PBE run on Ga2In2SeTe3 (Fmm2), +2.4% biaxial strain in the (001) plane (remark: doubtful) finished: strain perpendicular to the (001) plane = -1.573 %
PBEsol run on Sn3Pb3Ca2 (P-4m2), -0.75% biaxial strain in the (001) plane finished: strain perpendicular to the (001) plane = 0.916 %
LDA run on BaCdPF (P4/nmm), +4.5% biaxial strain in the (001) plane finished: strain perpendicular to the (001) plane = -5.470 %
PBEsol run on tetrataenite (NiFe), -1% biaxial strain in the (001) plane finished: strain perpendicular to the (001) plane = 0.964 %
LDA run on NiCoFe2 (P4/mmm), -0.5% biaxial strain in the (001) plane finished: strain perpendicular to the (001) plane = 0.526 %
PBE run on B3Al2Sb5 (I-4m2), +1% biaxial strain in the (001) plane finished: strain perpendicular to the (001) plane = -0.696 %
PBEsol run on ZrHfO4 (I-4m2), +3% biaxial strain in the (001) plane finished: strain perpendicular to the (001) plane = -3.475 %
PBEsol run on Mo2WTa2 (I4mm), +1.5% biaxial strain in the (001) plane finished: strain perpendicular to the (001) plane = -1.081 %
PBEsol run on MnFeNi6 (P4/mmm), -1% biaxial strain in the (001) plane finished: strain perpendicular to the (001) plane = 1.090 %
PBE run on CuAu-I ordered InGaAs2 (P-4m2), -0.75% biaxial strain in the (001) plane finished: strain perpendicular to the (001) plane = 0.708 %
PBEsol run on PbCdGeS4 (I-4), +2.4% biaxial strain in the (001) plane finished: strain perpendicular to the (001) plane = -4.337 %
PBEsol run on PtCo2Fe3 (P4/mmm), -1.5% biaxial strain in the (001) plane finished: strain perpendicular to the (001) plane = 2.335 %